Ca3Cr2Ti3O12 (Ia-3d, #230)
functional: r²SCAN+U
vibrational free energy (50 K): 71 meV/atom
vibrational free energy (100 K): 70 meV/atom
vibrational free energy (200 K): 63 meV/atom
vibrational free energy (298 K): 48 meV/atom
vibrational free energy (600 K): -31 meV/atom
vibrational free energy (1000 K): -191 meV/atom

La2Rh2In (P4/mbm, #127)
functional: DFT (r2SCAN)
vibrational free energy (50 K): 13 meV/atom
vibrational free energy (100 K): 4 meV/atom
vibrational free energy (200 K): -30 meV/atom
vibrational free energy (298 K): -76 meV/atom
vibrational free energy (600 K): -262 meV/atom
vibrational free energy (1000 K): -569 meV/atom

Ti4NbC4 (I4/m)
functional: DFT (r2SCAN)
vibrational free energy (50 K): 77 meV/atom
vibrational free energy (100 K): 76 meV/atom
vibrational free energy (200 K): 70 meV/atom
vibrational free energy (298 K): 58 meV/atom
vibrational free energy (600 K): -12 meV/atom
vibrational free energy (1000 K): -161 meV/atom

YPO4 (P21/c)
functional: DFT (r2SCAN)
vibrational free energy (50 K): 90 meV/atom
vibrational free energy (100 K): 88 meV/atom
vibrational free energy (200 K): 81 meV/atom
vibrational free energy (298 K): 67 meV/atom
vibrational free energy (600 K): -6 meV/atom
vibrational free energy (1000 K): -155 meV/atom

Al2SnO4F2 (Pnma)
functional: DFT (r2SCAN)
vibrational free energy (50 K): 78 meV/atom
vibrational free energy (100 K): 77 meV/atom
vibrational free energy (200 K): 70 meV/atom
vibrational free energy (298 K): 58 meV/atom
vibrational free energy (600 K): -16 meV/atom
vibrational free energy (1000 K): -167 meV/atom

Sr3In2As4 (Pnnm, #58)
functional: r²SCAN+rVV10
vibrational free energy (50 K): 23 meV/atom
vibrational free energy (100 K): 17 meV/atom
vibrational free energy (200 K): -7 meV/atom
vibrational free energy (298 K): -43 meV/atom
vibrational free energy (600 K): -197 meV/atom
vibrational free energy (1000 K): -462 meV/atom

CoNi3Si8 (Pm-3m, #221)
functional: DFT (r2SCAN)
vibrational free energy (50 K): 56 meV/atom
vibrational free energy (100 K): 55 meV/atom
vibrational free energy (200 K): 47 meV/atom
vibrational free energy (298 K): 31 meV/atom
vibrational free energy (600 K): -58 meV/atom
vibrational free energy (1000 K): -232 meV/atom

KTl4I5 (Immm)
functional: r²SCAN+rVV10
vibrational free energy (50 K): 6 meV/atom
vibrational free energy (100 K): -8 meV/atom
vibrational free energy (200 K): -54 meV/atom
vibrational free energy (298 K): -111 meV/atom
vibrational free energy (600 K): -333 meV/atom
vibrational free energy (1000 K): -687 meV/atom

Mo2GaC MAX phase (P63/mmc, #194)
functional: DFT (r2SCAN)
vibrational free energy (50 K): 50 meV/atom
vibrational free energy (100 K): 48 meV/atom
vibrational free energy (200 K): 35 meV/atom
vibrational free energy (298 K): 12 meV/atom
vibrational free energy (600 K): -95 meV/atom
vibrational free energy (1000 K): -295 meV/atom

Sr2CeIrO6 (P21/c)
functional: DFT (r2SCAN)
vibrational free energy (50 K): 52 meV/atom
vibrational free energy (100 K): 50 meV/atom
vibrational free energy (200 K): 37 meV/atom
vibrational free energy (298 K): 16 meV/atom
vibrational free energy (600 K): -88 meV/atom
vibrational free energy (1000 K): -282 meV/atom

L12 Pt3Zn
functional: DFT (r2SCAN)
vibrational free energy (50 K): 22 meV/atom
vibrational free energy (100 K): 16 meV/atom
vibrational free energy (200 K): -9 meV/atom
vibrational free energy (298 K): -46 meV/atom
vibrational free energy (600 K): -203 meV/atom
vibrational free energy (1000 K): -471 meV/atom

DySI (Pmmn)
functional: r²SCAN+rVV10
vibrational free energy (50 K): 25 meV/atom
vibrational free energy (100 K): 18 meV/atom
vibrational free energy (200 K): -9 meV/atom
vibrational free energy (298 K): -46 meV/atom
vibrational free energy (600 K): -204 meV/atom
vibrational free energy (1000 K): -474 meV/atom

TbPtSb (F-43m)
functional: DFT (r2SCAN)
vibrational free energy (50 K): 21 meV/atom
vibrational free energy (100 K): 15 meV/atom
vibrational free energy (200 K): -11 meV/atom
vibrational free energy (298 K): -48 meV/atom
vibrational free energy (600 K): -208 meV/atom
vibrational free energy (1000 K): -479 meV/atom

PbS (P63mc)
functional: r²SCAN+rVV10
vibrational free energy (50 K): 19 meV/atom
vibrational free energy (100 K): 11 meV/atom
vibrational free energy (200 K): -19 meV/atom
vibrational free energy (298 K): -60 meV/atom
vibrational free energy (600 K): -232 meV/atom
vibrational free energy (1000 K): -519 meV/atom

SrZnOTe (P63mc, #186)
functional: DFT (r2SCAN)
vibrational free energy (50 K): 33 meV/atom
vibrational free energy (100 K): 29 meV/atom
vibrational free energy (200 K): 8 meV/atom
vibrational free energy (298 K): -23 meV/atom
vibrational free energy (600 K): -160 meV/atom
vibrational free energy (1000 K): -400 meV/atom

PaTiI6 (P-31m, #162)
functional: r²SCAN+U+rVV10
vibrational free energy (50 K): 14 meV/atom
vibrational free energy (100 K): 4 meV/atom
vibrational free energy (200 K): -31 meV/atom
vibrational free energy (298 K): -78 meV/atom
vibrational free energy (600 K): -266 meV/atom
vibrational free energy (1000 K): -577 meV/atom

Ca2Ti3O8 (C2/m)
functional: DFT (r2SCAN)
vibrational free energy (50 K): 69 meV/atom
vibrational free energy (100 K): 68 meV/atom
vibrational free energy (200 K): 60 meV/atom
vibrational free energy (298 K): 46 meV/atom
vibrational free energy (600 K): -35 meV/atom
vibrational free energy (1000 K): -197 meV/atom

Cs2LiPuI6 (C2/m, #12)
functional: r²SCAN+rVV10
vibrational free energy (50 K): 10 meV/atom
vibrational free energy (100 K): -2 meV/atom
vibrational free energy (200 K): -43 meV/atom
vibrational free energy (298 K): -96 meV/atom
vibrational free energy (600 K): -303 meV/atom
vibrational free energy (1000 K): -637 meV/atom

SnGeO3 (C2/c, #15)
functional: DFT (r2SCAN)
vibrational free energy (50 K): 62 meV/atom
vibrational free energy (100 K): 60 meV/atom
vibrational free energy (200 K): 47 meV/atom
vibrational free energy (298 K): 27 meV/atom
vibrational free energy (600 K): -73 meV/atom
vibrational free energy (1000 K): -261 meV/atom

CaMg2SbN (P4/mmm)
functional: DFT (r2SCAN)
vibrational free energy (50 K): 43 meV/atom
vibrational free energy (100 K): 41 meV/atom
vibrational free energy (200 K): 26 meV/atom
vibrational free energy (298 K): 3 meV/atom
vibrational free energy (600 K): -111 meV/atom
vibrational free energy (1000 K): -320 meV/atom

Ca3SiO5 (P63mc)
functional: DFT (r2SCAN)
vibrational free energy (50 K): 71 meV/atom
vibrational free energy (100 K): 70 meV/atom
vibrational free energy (200 K): 62 meV/atom
vibrational free energy (298 K): 47 meV/atom
vibrational free energy (600 K): -36 meV/atom
vibrational free energy (1000 K): -200 meV/atom

HfP2S6 (R3, #146)
functional: r²SCAN+rVV10
vibrational free energy (50 K): 50 meV/atom
vibrational free energy (100 K): 47 meV/atom
vibrational free energy (200 K): 33 meV/atom
vibrational free energy (298 K): 10 meV/atom
vibrational free energy (600 K): -99 meV/atom
vibrational free energy (1000 K): -301 meV/atom

Ba2AuTe2F2 (P-4m2, #115)
functional: r²SCAN+rVV10
vibrational free energy (50 K): 22 meV/atom
vibrational free energy (100 K): 15 meV/atom
vibrational free energy (200 K): -13 meV/atom
vibrational free energy (298 K): -51 meV/atom
vibrational free energy (600 K): -214 meV/atom
vibrational free energy (1000 K): -489 meV/atom

CsLuS2 (P63/mmc, #194)
functional: r²SCAN+rVV10
vibrational free energy (50 K): 28 meV/atom
vibrational free energy (100 K): 23 meV/atom
vibrational free energy (200 K): 1 meV/atom
vibrational free energy (298 K): -32 meV/atom
vibrational free energy (600 K): -177 meV/atom
vibrational free energy (1000 K): -428 meV/atom